Relaxed structures from a DFT study of B on Ga's site next to Mn on Ga's site in GaN (P63mc)

They can include metastable forms and reference structures, such as a clean host or a free molecule. Learned potentials proposed many of the starting structures, and made any amorphous part.

A periodic cell (BGa148MnN150, charge +1, net moment 3 μB), relaxed in DD-r2SCAN (18.4% exact exchange):
300
Lattice="15.8551 0 0 -7.9275 13.7309 0 0 0 15.4707" pbc="T T T"
Ga -0.111 1.82 0.014
Ga 3.142 1.833 0.001
Ga 9.588 1.835 0.006
B 12.678 1.78 0.015
Ga 11.111 4.515 0.013
Ga 1.583 4.606 0.011
Ga 4.752 4.575 -0.001
Ga 7.93 4.572 0
Ga -3.172 7.325 0.009
Ga 0.024 7.348 0.005
Ga 3.181 7.331 0
Ga 6.35 7.321 -0.001
Ga -4.759 10.074 0
Ga -1.581 10.081 0.001
Ga 4.761 10.067 0.001
Ga -6.362 12.825 0.002
Ga -3.175 12.822 0.001
Ga 0.011 12.826 0.002
Ga 3.22 12.863 0.005
Ga 6.291 12.85 0.006
N 12.678 1.804 1.676
N -1.598 4.572 1.826
N -0.016 1.83 1.939
N 3.16 1.831 1.942
N 6.342 1.829 1.941
N 9.517 1.83 1.941
N 1.579 4.582 1.941
N 4.752 4.575 1.942
N 7.926 4.574 1.942
N 11.095 4.567 1.938
N -3.173 7.325 1.942
N 0.006 7.33 1.942
N 3.172 7.323 1.944
N 6.346 7.319 1.943
N 9.52 7.316 1.941
N -4.757 10.07 1.943
N -1.586 10.072 1.944
N 1.589 10.074 1.942
N 4.759 10.063 1.944
N 7.929 10.069 1.941
N -6.347 12.817 1.943
N -3.174 12.817 1.944
N 0 12.816 1.944
N 3.176 12.809 1.941
N 6.336 12.808 1.941
Ga 11.119 0.917 2.514
Ga 14.232 0.915 2.517
Ga 12.66 3.592 2.483
Ga 1.578 0.911 2.576
Ga 4.753 0.917 2.576
Ga 7.929 0.914 2.575
Ga 0.014 3.649 2.557
Ga 3.172 3.659 2.58
Ga 6.339 3.659 2.578
Ga 9.502 3.655 2.579
Ga -1.583 6.431 2.552
Ga 1.591 6.415 2.585
Ga 4.759 6.407 2.579
Ga 7.929 6.405 2.579
Ga 11.1 6.401 2.577
Ga -3.172 9.163 2.581
Ga 0.003 9.167 2.58
Ga 3.172 9.155 2.58
Ga 6.345 9.151 2.579
Ga 9.513 9.151 2.576
Ga -4.76 11.902 2.579
Ga -1.587 11.905 2.579
Ga 1.587 11.905 2.576
Ga 4.755 11.89 2.579
Ga 7.924 11.899 2.576
N 12.692 3.642 4.441
N 1.578 0.917 4.518
N 4.753 0.917 4.521
N 7.929 0.915 4.519
N 11.112 0.922 4.473
N 14.252 0.92 4.473
N -0.01 3.666 4.491
N 3.165 3.662 4.522
N 6.341 3.661 4.522
N 9.513 3.66 4.516
N -1.586 6.394 4.491
N 1.584 6.407 4.523
N 4.756 6.406 4.523
N 7.93 6.405 4.523
N 11.102 6.402 4.516
N -3.17 9.151 4.523
N -0.001 9.153 4.523
N 3.17 9.153 4.524
N 6.343 9.152 4.523
N 9.514 9.15 4.521
N -4.76 11.9 4.523
N -1.587 11.901 4.523
N 1.585 11.902 4.52
N 4.755 11.896 4.519
N 7.925 11.9 4.52
Ga -0.015 1.827 5.132
Ga 9.52 1.826 5.138
Ga 12.683 1.827 5.141
Ga -1.596 4.568 5.134
Ga 11.106 4.566 5.129
Ga -3.171 7.32 5.149
Ga 3.173 12.821 5.139
Ga 6.338 12.819 5.14
Ga 3.166 1.829 5.157
Ga 6.342 1.829 5.157
Ga 1.58 4.577 5.154
Ga 4.755 4.576 5.158
Ga 7.928 4.575 5.159
Ga -0.002 7.321 5.151
Ga 3.173 7.323 5.159
Ga 6.344 7.321 5.157
Ga 9.515 7.32 5.157
Ga -4.758 10.069 5.158
Ga -1.586 10.071 5.159
Ga 1.587 10.072 5.158
Ga 4.757 10.068 5.159
Ga 7.927 10.069 5.157
Ga -6.346 12.815 5.157
Ga -3.173 12.817 5.157
Ga 0 12.816 5.157
N -0.008 1.833 7.083
N 3.166 1.83 7.103
N 6.342 1.829 7.102
N 9.517 1.829 7.087
N 12.683 1.833 7.084
N -1.591 4.574 7.081
N 1.576 4.573 7.1
N 4.754 4.575 7.103
N 7.931 4.573 7.104
N 11.104 4.571 7.08
N -3.169 7.319 7.096
N -0.005 7.32 7.097
N 3.169 7.322 7.103
N 6.343 7.321 7.102
N 9.517 7.32 7.103
N -4.757 10.069 7.103
N -1.586 10.069 7.103
N 1.585 10.071 7.103
N 4.757 10.071 7.104
N 7.928 10.07 7.103
N -6.346 12.818 7.103
N -3.173 12.816 7.103
N 0.001 12.816 7.103
N 3.172 12.819 7.088
N 6.34 12.819 7.088
Ga 1.577 0.918 7.734
Ga 4.755 0.916 7.736
Ga 7.931 0.917 7.734
Ga 11.097 0.914 7.726
Ga 14.268 0.914 7.726
Ga -0.009 3.658 7.733
Ga 3.167 3.661 7.735
Ga 6.342 3.659 7.736
Ga 9.519 3.657 7.731
Ga 12.682 3.66 7.727
Ga -1.587 6.403 7.733
Ga 1.583 6.407 7.733
Ga 4.757 6.407 7.735
Ga 7.929 6.406 7.736
Ga 11.101 6.4 7.731
Ga -3.171 9.152 7.734
Ga -0.001 9.155 7.734
Ga 3.171 9.155 7.735
Ga 6.343 9.153 7.735
Ga 9.513 9.152 7.736
Ga -4.759 11.901 7.735
Ga -1.586 11.902 7.735
Ga 1.589 11.904 7.734
Ga 4.756 11.905 7.733
Ga 7.923 11.902 7.735
N 1.573 0.921 9.686
N 4.753 0.918 9.684
N 7.933 0.92 9.684
N 11.099 0.915 9.671
N 14.268 0.916 9.672
N -0.012 3.659 9.691
N 3.165 3.662 9.684
N 6.341 3.661 9.682
N 9.521 3.657 9.686
N 12.684 3.66 9.673
N -1.586 6.402 9.685
N 1.583 6.406 9.682
N 4.757 6.407 9.681
N 7.931 6.406 9.682
N 11.103 6.398 9.686
N -3.171 9.151 9.682
N 0.001 9.154 9.682
N 3.171 9.155 9.681
N 6.343 9.154 9.681
N 9.513 9.152 9.684
N -4.76 11.902 9.682
N -1.586 11.902 9.681
N 1.591 11.906 9.683
N 4.756 11.907 9.685
N 7.921 11.903 9.684
Ga -0.015 1.826 10.327
Ga 3.165 1.83 10.315
Ga 6.343 1.829 10.315
Ga 9.523 1.825 10.326
Ga 12.682 1.827 10.295
Ga -1.599 4.574 10.319
Ga 1.58 4.577 10.311
Ga 4.755 4.576 10.313
Ga 7.93 4.574 10.31
Ga 11.105 4.568 10.326
Ga -3.171 7.323 10.315
Ga 0 7.325 10.312
Ga 3.173 7.324 10.31
Ga 6.344 7.322 10.312
Ga 9.516 7.32 10.314
Ga -4.758 10.07 10.313
Ga -1.586 10.072 10.312
Ga 1.588 10.074 10.313
Ga 4.758 10.071 10.31
Ga 7.927 10.071 10.315
Ga -6.347 12.817 10.314
Ga -3.173 12.817 10.314
Ga 0.001 12.817 10.313
Ga 3.173 12.825 10.325
Ga 6.339 12.823 10.325
N 12.683 1.829 12.23
N -0.034 1.831 12.296
N 3.158 1.83 12.265
N 6.346 1.828 12.264
N 9.538 1.82 12.283
N -1.613 4.571 12.291
N 1.57 4.576 12.27
N 4.751 4.574 12.261
N 7.932 4.572 12.258
N 11.122 4.556 12.292
N -3.165 7.321 12.27
N -0.002 7.325 12.266
N 3.172 7.324 12.258
N 6.346 7.321 12.259
N 9.524 7.315 12.264
N -4.756 10.071 12.261
N -1.585 10.073 12.259
N 1.59 10.079 12.261
N 4.759 10.071 12.256
N 7.929 10.074 12.263
N -6.349 12.821 12.262
N -3.174 12.818 12.26
N 0.002 12.818 12.26
N 3.178 12.839 12.281
N 6.336 12.838 12.281
Ga 1.568 0.917 12.897
Ga 4.753 0.917 12.893
Ga 7.938 0.915 12.896
Ga 11.141 0.935 12.945
Ga 14.216 0.929 12.946
Ga 12.683 3.601 12.926
Ga -0.016 3.667 12.87
Ga 3.166 3.66 12.89
Ga 6.342 3.66 12.89
Ga 9.512 3.655 12.892
Ga -1.581 6.413 12.89
Ga 1.589 6.415 12.89
Ga 4.759 6.408 12.891
Ga 7.931 6.404 12.89
Ga 11.107 6.397 12.896
Ga -3.17 9.16 12.89
Ga 0.004 9.167 12.891
Ga 3.174 9.158 12.89
Ga 6.344 9.153 12.891
Ga 9.514 9.153 12.892
Ga -4.761 11.905 12.89
Ga -1.585 11.907 12.891
Ga 1.592 11.914 12.895
Ga 4.756 11.897 12.894
Ga 7.92 11.908 12.896
N 1.512 0.942 14.845
N 4.746 0.926 14.84
N 7.976 0.927 14.843
N 3.141 3.666 14.837
N 6.341 3.66 14.835
N 9.526 3.656 14.835
N 1.588 6.417 14.835
N 4.759 6.406 14.836
N 7.938 6.401 14.835
N 11.133 6.356 14.844
N -3.165 9.148 14.838
N 9.516 9.149 14.839
N 0.01 9.173 14.837
N 3.173 9.158 14.835
N 6.345 9.152 14.835
N -4.769 11.911 14.838
N -1.582 11.912 14.837
N 1.618 11.945 14.841
N 4.754 11.892 14.833
N 7.895 11.935 14.842
N 11.325 1.035 14.926
N 14.033 1.022 14.927
N -0.077 3.694 14.868
N -1.555 6.371 14.871
N 12.731 3.354 14.965
Mn -1.655 4.525 15.425
Ga 6.357 1.829 15.469
Ga 9.525 7.307 15.469
Ga 1.603 10.098 15.469
Ga 7.922 10.081 15.469

A periodic cell (BGa148MnN150, net moment 4 μB), relaxed in DD-r2SCAN (18.4% exact exchange):
300
Lattice="15.8551 0 0 -7.9275 13.7309 0 0 0 15.4707" pbc="T T T"
Ga 9.587 1.835 0.006
B 12.666 1.801 0.005
Ga 11.127 4.491 0.018
Ga 7.933 4.57 0.002
Ga -3.156 7.319 0.014
Ga 0.022 7.342 0.007
Ga 6.353 7.32 -0.001
Ga 9.536 7.3 0.001
Ga -4.757 10.072 0.002
Ga -1.58 10.075 0.002
Ga 1.604 10.096 0
Ga 4.762 10.068 0.001
Ga -6.359 12.825 0
Ga -3.175 12.82 0
Ga 0.012 12.823 0.003
Ga 3.22 12.863 0.005
Ga 6.294 12.864 0.002
N 12.671 1.814 1.682
N -0.021 1.844 1.927
N 3.158 1.833 1.937
N 6.34 1.829 1.942
N 9.513 1.83 1.943
N -1.642 4.6 1.937
N 1.569 4.582 1.93
N 4.748 4.576 1.942
N 7.92 4.575 1.945
N 11.083 4.568 1.948
N -0.002 7.331 1.95
N 3.17 7.323 1.943
N 6.344 7.321 1.944
N 9.517 7.318 1.944
N -4.76 10.076 1.946
N -1.587 10.074 1.947
N 1.588 10.075 1.944
N 4.758 10.065 1.945
N 7.927 10.071 1.942
N -6.35 12.821 1.943
N -3.176 12.818 1.944
N -0.001 12.816 1.945
N 3.174 12.811 1.943
N 6.335 12.813 1.94
N -3.179 7.335 1.951
Ga 11.123 0.925 2.512
Ga 14.23 0.931 2.502
Ga 12.664 3.614 2.508
Ga -0.027 3.676 2.548
Ga 1.565 0.925 2.564
Ga 4.748 0.92 2.572
Ga 7.928 0.915 2.574
Ga 3.156 3.664 2.569
Ga 6.334 3.66 2.577
Ga 9.5 3.657 2.581
Ga -1.597 6.419 2.577
Ga 1.581 6.41 2.575
Ga 4.755 6.407 2.576
Ga 7.928 6.406 2.579
Ga 11.1 6.4 2.578
Ga -3.175 9.163 2.583
Ga 0.001 9.162 2.58
Ga 3.17 9.154 2.578
Ga 6.344 9.152 2.578
Ga 9.512 9.152 2.576
Ga -4.764 11.907 2.578
Ga -1.589 11.905 2.579
Ga 1.587 11.905 2.576
Ga 4.755 11.894 2.577
Ga 7.921 11.904 2.572
N 1.574 0.92 4.512
N 4.75 0.919 4.519
N 7.926 0.916 4.52
N 11.108 0.921 4.475
N 14.248 0.923 4.468
N 12.675 3.639 4.475
N -0.013 3.669 4.497
N 3.162 3.664 4.516
N 6.337 3.661 4.523
N 9.506 3.66 4.521
N -1.591 6.412 4.523
N 1.582 6.409 4.521
N 4.755 6.408 4.522
N 7.927 6.406 4.525
N 11.099 6.404 4.523
N -3.174 9.157 4.527
N -0.001 9.158 4.526
N 3.17 9.155 4.524
N 6.342 9.153 4.524
N 9.511 9.152 4.523
N -4.762 11.903 4.523
N -1.589 11.903 4.525
N 1.584 11.903 4.521
N 4.754 11.897 4.518
N 7.923 11.902 4.518
Ga -0.019 1.834 5.126
Ga 3.161 1.832 5.149
Ga 9.519 1.827 5.139
Ga 12.679 1.828 5.145
Ga -1.603 4.572 5.13
Ga 1.574 4.577 5.148
Ga 11.1 4.568 5.139
Ga 3.172 12.823 5.138
Ga 6.337 12.825 5.134
Ga 6.339 1.83 5.155
Ga 4.75 4.576 5.153
Ga 7.924 4.575 5.16
Ga -3.175 7.325 5.159
Ga -0.004 7.325 5.156
Ga 3.169 7.323 5.155
Ga 6.342 7.322 5.157
Ga 9.514 7.32 5.158
Ga -4.761 10.072 5.158
Ga -1.588 10.072 5.159
Ga 1.585 10.073 5.158
Ga 4.756 10.069 5.158
Ga 7.926 10.071 5.156
Ga -6.349 12.82 5.152
Ga -3.175 12.819 5.156
Ga -0.001 12.817 5.157
N -0.008 1.832 7.079
N 3.166 1.83 7.096
N 6.341 1.829 7.102
N 9.515 1.829 7.089
N 12.681 1.829 7.089
N -1.593 4.575 7.083
N 1.577 4.575 7.097
N 4.754 4.575 7.099
N 7.929 4.574 7.106
N 11.099 4.573 7.09
N -3.173 7.322 7.106
N -0.003 7.323 7.102
N 3.171 7.323 7.1
N 6.343 7.322 7.103
N 9.515 7.321 7.106
N -4.758 10.07 7.104
N -1.587 10.07 7.105
N 1.585 10.071 7.103
N 4.757 10.071 7.104
N 7.928 10.07 7.103
N -6.346 12.817 7.099
N -3.173 12.816 7.102
N 0 12.816 7.104
N 3.171 12.818 7.088
N 6.34 12.818 7.084
Ga 1.577 0.919 7.727
Ga 4.753 0.916 7.734
Ga 7.93 0.917 7.735
Ga 11.096 0.914 7.729
Ga 14.268 0.914 7.723
Ga -0.011 3.659 7.729
Ga 3.167 3.66 7.729
Ga 6.341 3.66 7.735
Ga 9.518 3.657 7.736
Ga 12.683 3.66 7.728
Ga -1.587 6.402 7.734
Ga 1.583 6.407 7.73
Ga 4.756 6.407 7.733
Ga 7.929 6.406 7.738
Ga 11.1 6.4 7.739
Ga -3.172 9.153 7.739
Ga 0 9.155 7.736
Ga 3.171 9.154 7.735
Ga 6.343 9.154 7.736
Ga 9.513 9.152 7.738
Ga -4.76 11.902 7.735
Ga -1.587 11.902 7.736
Ga 1.589 11.904 7.735
Ga 4.756 11.906 7.731
Ga 7.922 11.903 7.732
N 1.578 0.917 9.677
N 4.755 0.916 9.681
N 7.934 0.918 9.685
N 11.099 0.913 9.671
N 14.268 0.911 9.665
N -0.009 3.658 9.683
N 3.171 3.66 9.675
N 6.344 3.66 9.681
N 9.523 3.656 9.689
N 12.686 3.658 9.672
N -1.584 6.399 9.685
N 1.587 6.409 9.675
N 4.759 6.406 9.679
N 7.933 6.405 9.684
N 11.104 6.396 9.691
N 9.515 9.15 9.685
N -3.17 9.15 9.685
N 0.002 9.155 9.683
N 3.173 9.155 9.68
N 6.344 9.153 9.681
N -4.758 11.9 9.681
N -1.585 11.901 9.682
N 1.592 11.904 9.684
N 4.757 11.905 9.683
N 7.922 11.902 9.682
Ga -0.013 1.822 10.318
Ga 3.166 1.83 10.312
Ga 6.344 1.829 10.316
Ga 9.524 1.824 10.329
Ga 12.685 1.826 10.296
Ga -1.596 4.57 10.329
Ga 1.585 4.577 10.302
Ga 4.757 4.575 10.311
Ga 7.933 4.572 10.314
Ga 11.111 4.565 10.334
Ga -3.166 7.319 10.321
Ga 0.002 7.322 10.313
Ga 3.173 7.323 10.311
Ga 6.346 7.321 10.314
Ga 9.52 7.317 10.32
Ga -4.755 10.068 10.317
Ga -1.584 10.069 10.316
Ga 1.589 10.072 10.315
Ga 4.759 10.071 10.311
Ga 7.929 10.07 10.316
Ga -6.345 12.816 10.313
Ga -3.172 12.816 10.315
Ga 0.002 12.816 10.316
Ga 3.174 12.824 10.327
Ga 6.34 12.823 10.325
N 12.685 1.821 12.223
N 1.589 4.58 12.243
N -0.028 1.813 12.268
N 3.162 1.828 12.26
N 6.348 1.826 12.264
N 9.539 1.818 12.284
N 11.128 4.55 12.293
N -1.604 4.562 12.29
N 4.76 4.574 12.257
N 7.937 4.57 12.26
N -3.16 7.317 12.27
N 0.005 7.324 12.259
N 3.177 7.324 12.256
N 6.351 7.32 12.26
N 9.53 7.312 12.269
N -4.753 10.067 12.262
N -1.582 10.07 12.262
N 1.592 10.078 12.262
N 4.762 10.07 12.256
N 7.932 10.071 12.264
N -6.344 12.815 12.258
N -3.171 12.815 12.26
N 0.004 12.816 12.261
N 3.179 12.835 12.28
N 6.338 12.833 12.279
Ga 1.569 0.914 12.895
Ga 4.754 0.916 12.893
Ga 7.94 0.914 12.899
Ga 11.145 0.934 12.947
Ga 14.223 0.932 12.944
Ga 0.011 3.652 12.87
Ga 3.17 3.662 12.888
Ga 6.346 3.659 12.892
Ga 9.519 3.655 12.899
Ga -1.571 6.404 12.906
Ga 1.591 6.409 12.888
Ga 4.762 6.406 12.891
Ga 7.936 6.402 12.894
Ga 11.117 6.389 12.905
Ga 9.518 9.149 12.896
Ga -3.167 9.152 12.896
Ga 0.007 9.159 12.895
Ga 3.176 9.155 12.892
Ga 6.346 9.152 12.892
Ga -4.759 11.901 12.893
Ga -1.583 11.903 12.894
Ga 1.594 11.911 12.898
Ga 4.758 11.897 12.896
Ga 7.923 11.907 12.897
Ga 12.693 3.59 12.951
N 1.526 0.925 14.84
N 4.751 0.922 14.839
N 7.974 0.924 14.844
N 0.005 3.656 14.785
N 3.165 3.664 14.832
N 6.346 3.66 14.836
N 9.518 3.654 14.838
N 1.594 6.414 14.832
N 4.765 6.407 14.836
N 7.941 6.401 14.838
N 9.517 9.145 14.842
N -3.168 9.152 14.842
N 0.016 9.177 14.84
N 3.176 9.157 14.836
N 6.347 9.152 14.836
N -4.766 11.906 14.839
N -1.581 11.91 14.839
N 1.619 11.943 14.843
N 4.757 11.892 14.835
N 7.896 11.932 14.842
N 11.314 1.023 14.925
N 14.036 1.025 14.921
N 11.139 6.347 14.852
N -1.55 6.421 14.859
N 12.68 3.329 14.953
Mn -1.661 4.536 15.433
Ga 3.142 1.833 15.463
Ga 6.357 1.829 15.468
Ga -0.095 1.853 15.457
Ga 1.567 4.579 15.453
Ga 4.755 4.573 15.468
Ga 3.178 7.325 15.469
Ga 7.924 10.081 15.469

A periodic cell (BGa148MnN150, charge -1, net moment 5 μB), relaxed in DD-r2SCAN (18.4% exact exchange):
300
Lattice="15.8551 0 0 -7.9275 13.7309 0 0 0 15.4707" pbc="T T T"
Ga 11.132 4.48 0
Ga 4.762 4.574 0.001
Ga 7.93 4.572 0.002
Ga 6.348 7.323 0
Ga -4.763 10.075 0.002
Ga 1.598 10.092 -0.001
Ga 4.759 10.071 0.001
Ga -6.359 12.822 0.002
Ga -3.176 12.818 -0.001
Ga 0.01 12.821 0.001
Ga 3.214 12.86 0.005
N 12.668 1.826 1.676
N -0.009 1.833 1.939
N 3.164 1.83 1.941
N 6.343 1.829 1.943
N 9.513 1.831 1.939
N 1.591 4.578 1.945
N 4.759 4.576 1.947
N 7.925 4.577 1.947
N 11.093 4.568 1.942
N -3.172 7.328 1.946
N 0 7.328 1.945
N 3.172 7.324 1.946
N 6.345 7.323 1.946
N 9.517 7.32 1.943
N -4.76 10.073 1.948
N -1.587 10.071 1.944
N 1.588 10.075 1.945
N 4.758 10.067 1.945
N 7.926 10.073 1.943
N -6.346 12.815 1.946
N -3.174 12.816 1.945
N -0.001 12.815 1.945
N 3.173 12.812 1.944
N 6.333 12.818 1.938
N -1.585 4.577 2.05
Ga 11.13 0.934 2.504
Ga 14.228 0.942 2.494
Ga 12.693 3.628 2.506
Ga 1.569 0.92 2.567
Ga 4.751 0.917 2.572
Ga 7.933 0.916 2.571
Ga -0.007 3.669 2.577
Ga 3.167 3.663 2.574
Ga 6.342 3.66 2.578
Ga 9.514 3.661 2.573
Ga -1.587 6.397 2.579
Ga 1.58 6.406 2.573
Ga 4.756 6.407 2.576
Ga 7.931 6.406 2.577
Ga 11.108 6.397 2.567
Ga -3.172 9.151 2.576
Ga 0.001 9.153 2.573
Ga 3.17 9.154 2.577
Ga 6.343 9.154 2.577
Ga 9.512 9.152 2.573
Ga -4.762 11.902 2.578
Ga -1.587 11.9 2.576
Ga 1.588 11.905 2.575
Ga 4.756 11.898 2.574
Ga 7.919 11.908 2.57
N 1.581 0.914 4.517
N 4.755 0.916 4.521
N 7.928 0.915 4.519
N 11.109 0.921 4.472
N 14.25 0.924 4.469
N 12.672 3.637 4.487
N 0.011 3.657 4.532
N 3.173 3.661 4.523
N 6.342 3.66 4.525
N 9.508 3.661 4.518
N -1.588 6.42 4.537
N 1.585 6.408 4.524
N 4.757 6.408 4.524
N 7.928 6.407 4.524
N 11.099 6.404 4.519
N -3.174 9.157 4.525
N 0.001 9.158 4.523
N 3.171 9.155 4.524
N 6.342 9.154 4.524
N 9.51 9.153 4.522
N -4.759 11.901 4.525
N -1.587 11.902 4.523
N 1.585 11.903 4.521
N 4.755 11.897 4.517
N 7.924 11.902 4.518
Ga -0.013 1.828 5.134
Ga 9.522 1.828 5.134
Ga 12.68 1.83 5.145
Ga -1.594 4.569 5.115
Ga 11.104 4.567 5.136
Ga 3.173 12.825 5.134
Ga 6.337 12.828 5.131
Ga 3.165 1.83 5.152
Ga 6.342 1.829 5.155
Ga 1.584 4.575 5.158
Ga 4.756 4.576 5.155
Ga 7.929 4.575 5.157
Ga -3.172 7.323 5.157
Ga -0.002 7.324 5.157
Ga 3.169 7.322 5.154
Ga 6.343 7.323 5.156
Ga 9.517 7.32 5.153
Ga -4.759 10.07 5.155
Ga -1.586 10.069 5.154
Ga 1.585 10.072 5.155
Ga 4.756 10.071 5.157
Ga 7.926 10.072 5.155
Ga -6.347 12.818 5.153
Ga -3.173 12.817 5.155
Ga 0 12.817 5.155
N -0.006 1.827 7.087
N 3.168 1.829 7.1
N 6.342 1.829 7.102
N 9.515 1.828 7.086
N 12.682 1.827 7.091
N -1.59 4.574 7.079
N 1.584 4.576 7.105
N 4.757 4.576 7.102
N 7.929 4.575 7.104
N 11.098 4.574 7.089
N -3.175 7.323 7.106
N 0 7.324 7.105
N 3.172 7.324 7.1
N 6.343 7.323 7.103
N 9.513 7.322 7.101
N -4.759 10.07 7.102
N -1.587 10.07 7.101
N 1.586 10.072 7.102
N 4.757 10.072 7.103
N 7.927 10.071 7.102
N -6.346 12.816 7.1
N -3.173 12.816 7.102
N 0 12.816 7.102
N 3.171 12.818 7.085
N 6.34 12.817 7.083
Ga 1.578 0.918 7.732
Ga 4.754 0.916 7.737
Ga 7.932 0.917 7.735
Ga 11.097 0.914 7.727
Ga 14.268 0.914 7.725
Ga -0.01 3.659 7.727
Ga 3.169 3.66 7.735
Ga 6.342 3.66 7.736
Ga 9.519 3.657 7.733
Ga 12.686 3.662 7.723
Ga -1.587 6.398 7.73
Ga 1.585 6.408 7.733
Ga 4.756 6.407 7.735
Ga 7.929 6.406 7.736
Ga 11.098 6.4 7.734
Ga -3.172 9.153 7.735
Ga -0.001 9.154 7.735
Ga 3.17 9.155 7.735
Ga 6.342 9.155 7.736
Ga 9.512 9.153 7.736
Ga -4.76 11.901 7.735
Ga -1.586 11.9 7.736
Ga 1.589 11.903 7.733
Ga 4.756 11.907 7.731
Ga 7.921 11.904 7.733
N 1.579 0.917 9.68
N 4.755 0.916 9.683
N 7.933 0.918 9.684
N 11.095 0.913 9.667
N 14.268 0.911 9.664
N -0.009 3.658 9.68
N 3.172 3.659 9.678
N 6.343 3.66 9.681
N 9.519 3.655 9.684
N 12.684 3.66 9.666
N -1.586 6.399 9.679
N 1.587 6.409 9.675
N 4.757 6.407 9.68
N 7.929 6.406 9.681
N 11.097 6.398 9.681
N -3.172 9.155 9.679
N 0 9.157 9.679
N 3.171 9.155 9.68
N 6.342 9.154 9.681
N 9.511 9.152 9.683
N -4.76 11.901 9.68
N -1.586 11.901 9.682
N 1.59 11.904 9.682
N 4.756 11.906 9.682
N 7.92 11.903 9.682
Ga -0.014 1.827 10.323
Ga 3.164 1.83 10.318
Ga 6.344 1.829 10.318
Ga 9.524 1.826 10.329
Ga 12.683 1.828 10.293
Ga -1.596 4.569 10.338
Ga 1.581 4.576 10.307
Ga 4.755 4.575 10.315
Ga 7.932 4.573 10.314
Ga 11.109 4.567 10.329
Ga -3.172 7.319 10.311
Ga -0.001 7.321 10.311
Ga 3.17 7.322 10.315
Ga 6.343 7.322 10.315
Ga 9.517 7.318 10.319
Ga -4.757 10.069 10.316
Ga -1.586 10.068 10.317
Ga 1.585 10.072 10.316
Ga 4.756 10.072 10.313
Ga 7.927 10.072 10.317
Ga -6.347 12.818 10.316
Ga -3.173 12.815 10.316
Ga 0.001 12.816 10.316
Ga 3.172 12.825 10.327
Ga 6.339 12.827 10.328
N 12.68 1.817 12.211
N 1.589 4.58 12.242
N -3.179 7.326 12.247
N 0.005 7.326 12.247
N -0.027 1.815 12.266
N 3.161 1.828 12.264
N 6.346 1.827 12.264
N 9.535 1.82 12.281
N -1.608 4.561 12.289
N 4.759 4.575 12.258
N 7.931 4.573 12.257
N 11.115 4.557 12.277
N 3.174 7.325 12.259
N 6.345 7.322 12.26
N 9.52 7.317 12.265
N -4.759 10.071 12.259
N -1.586 10.069 12.261
N 1.588 10.077 12.261
N 4.758 10.071 12.257
N 7.927 10.074 12.264
N -6.347 12.816 12.259
N -3.173 12.816 12.261
N 0.001 12.816 12.26
N 3.174 12.834 12.277
N 6.335 12.835 12.279
Ga 1.564 0.918 12.902
Ga 4.752 0.917 12.896
Ga 7.939 0.915 12.899
Ga 11.144 0.936 12.946
Ga 14.221 0.943 12.942
Ga 0.007 3.657 12.902
Ga 3.166 3.664 12.896
Ga 6.344 3.661 12.894
Ga 9.518 3.659 12.901
Ga -1.589 6.413 12.903
Ga 1.582 6.406 12.893
Ga 4.757 6.407 12.895
Ga 7.932 6.404 12.895
Ga 11.112 6.39 12.9
Ga -3.173 9.149 12.897
Ga 0.002 9.152 12.897
Ga 3.171 9.155 12.894
Ga 6.342 9.154 12.893
Ga 9.514 9.151 12.896
Ga -4.763 11.902 12.895
Ga -1.586 11.9 12.895
Ga 1.592 11.909 12.899
Ga 4.756 11.901 12.897
Ga 7.919 11.911 12.899
Ga 12.678 3.589 12.962
N 1.538 0.908 14.844
N 4.753 0.919 14.841
N 7.97 0.921 14.843
N 0.093 3.615 14.795
N 3.191 3.663 14.836
N 6.346 3.66 14.837
N 9.495 3.657 14.836
N 1.589 6.411 14.835
N 4.762 6.409 14.839
N 7.932 6.404 14.838
N 11.122 6.351 14.844
N -1.588 6.502 14.803
N 9.508 9.149 14.842
N -3.186 9.171 14.839
N 0.017 9.181 14.839
N 3.175 9.158 14.838
N 6.343 9.154 14.836
N -4.769 11.907 14.839
N -1.582 11.909 14.839
N 1.615 11.938 14.842
N 4.756 11.893 14.835
N 7.891 11.935 14.844
N 11.295 1.001 14.92
N 14.035 1.036 14.913
N 12.576 3.307 14.891
B 12.639 1.832 15.445
Ga 3.143 1.833 15.464
Ga 6.357 1.829 15.468
Ga 9.585 1.838 15.469
Ga -0.081 1.858 15.465
Mn -1.641 4.523 15.45
Ga 1.582 4.567 15.464
Ga -3.16 7.321 15.467
Ga -0.01 7.326 15.463
Ga 3.168 7.323 15.469
Ga 9.533 7.299 15.468
Ga -1.585 10.069 15.467
Ga 7.919 10.085 15.469
Ga 6.288 12.88 15.469
